According to rev-vdW-DF2, an Ag_Pt center (12-fold site) in TiPt2CuAl2 in P2/m (on 1 of 12 sublattice sites) has an electronic DOS in a window of about ±0.4 eV centered on the Fermi energy of 0.469 states/eV per atom.
According to r²SCAN, S substituting for N in Ga2NAs in R3m (1 in 7) has an electronic DOS in a window of about ±0.4 eV centered on the Fermi energy of 0.098 states/eV per atom.
According to DFT-LDA, Ba2IrAgC in P4/mmm has an electronic DOS in a window of about ±0.4 eV centered on the Fermi energy of 0.432 states/eV per atom.
At the GGA-PBEsol level, HfNiRu5Zn in Amm2 shows an electronic DOS in a window of about ±0.4 eV centered on the Fermi energy of 1.079 states/eV per atom, a modulus of rigidity (Hill average) of 75.64 GPa, an E_VRH of 205.5 GPa, a maximum zone-centre vibrational frequency of the computational cell of 249.2 cm^-1, a HfNi6Zn–HfRu6Zn mixing energy (P-6m2 endmembers as reference) of 17.24 meV per atom and a polycrystalline Poisson's ratio ν (Hill average) of 0.358.
According to HSEsol, a neutral v_V center in LaV2Si2C in P4/mmm (24 atoms/cell) (remark: doubtful: the cells may be in different spin or electronic states, so their differences needn't come from the stated change) has an electronic DOS in a window of about ±0.4 eV centered on the Fermi energy of 0.286 states/eV per atom.
At the HSE level, RuCu3Zn4 in P4/mmm shows an electronic DOS in a window of about ±0.4 eV centered on the Fermi energy of 0.262 states/eV per atom.
According to r²SCAN, Zr6Zn5In in Immm has an electronic DOS in a window of about ±0.4 eV centered on the Fermi energy of 0.624 states/eV per atom.
According to r2SCAN+SOC, Y2Pt3AlGe4 in P-4m2 has an electronic DOS in a window of about ±0.4 eV centered on the Fermi energy of 0.251 states/eV per atom.
At the GGA-PBEsol level, a neutral V_Ru center in LaYRu4 in F-43m (24 atoms/cell) shows an electronic DOS in a window of about ±0.4 eV centered on the Fermi energy of 1.286 states/eV per atom.
At the HSE level, TaNbW4 in P-1 shows an electronic DOS in a window of about ±0.4 eV centered on the Fermi energy of 0.400 states/eV per atom and a TaW2–NbW2 mixing energy (Cmcm endmembers as reference) of 0.520 meV per atom.
At the HSE12s level, a K_Ta center (6-fold site) in epsilon-TaN in P-62m (on 1 of 18 sublattice sites) shows an electronic DOS in a window of about ±0.4 eV centered on the Fermi energy of 0.151 states/eV per atom.
According to r2SCAN+rVV10, an Ag_Au center in La2Au in Pnma (on 1 of 8 sublattice sites) has an electronic DOS in a window of about ±0.4 eV centered on the Fermi energy of 0.893 states/eV per atom.
According to r2SCAN+SOC, a neutral Sn_i center in NiAu4Cu3Sn4 in Pmmm (24 atoms/cell) has an electronic DOS in a window of about ±0.4 eV centered on the Fermi energy of 0.355 states/eV per atom.
According to HISS, Ca2Mg3Ga in R-3m has an electronic DOS in a window of about ±0.4 eV centered on the Fermi energy of 0.476 states/eV per atom.
At the LDA (VWN) level, YbPd3 in Pm-3m shows an electronic DOS in a window of about ±0.4 eV centered on the Fermi energy of 4.371 states/eV per atom.
At the MGGAC level, HfTa3C4 in I4/mmm shows an electronic DOS in a window of about ±0.4 eV centered on the Fermi energy of 0.271 states/eV per atom.
At the GGA-PBEsol level, a neutral V_Ga center in Nb2GaC in R3m (28 atoms/cell) shows an electronic DOS in a window of about ±0.4 eV centered on the Fermi energy of 0.448 states/eV per atom.
At the rev-vdW-DF2 level, Hf2Pt9Ga in P4/mmm shows an electronic DOS in a window of about ±0.4 eV centered on the Fermi energy of 0.378 states/eV per atom.
According to r2SCAN+SOC, Pt2B in P63/mmc has an electronic DOS in a window of about ±0.4 eV centered on the Fermi energy of 0.495 states/eV per atom.
According to r2SCAN+D3(BJ), NbSn2S3Se3 in P3m1 has an electronic DOS in a window of about ±0.4 eV centered on the Fermi energy of 0.230 states/eV per atom.
At the r²SCAN level, HfTi3MoIr3 in C2/c shows an electronic DOS in a window of about ±0.4 eV centered on the Fermi energy of 0.537 states/eV per atom and a Ti4MoIr3–Hf4MoIr3 mixing energy (I4/mmm endmembers as reference) of 23.50 meV per atom.
At the HSE12 level, a neutral v_Mo center (next to 4 Mo and 12 V) in HfV8Mo3 in P3m1 (36 atoms/cell) shows an electronic DOS in a window of about ±0.4 eV centered on the Fermi energy of 0.614 states/eV per atom.
At the GGA-PBEsol level, Ge substituting for Ga (site 3 of 3) in Mg2AgGa8 in Cmmm (1 in 24) shows an electronic DOS in a window of about ±0.4 eV centered on the Fermi energy of 0.358 states/eV per atom.
According to HSE, La3CuAl3Si2 in P31m has an electronic DOS in a window of about ±0.4 eV centered on the Fermi energy of 0.365 states/eV per atom.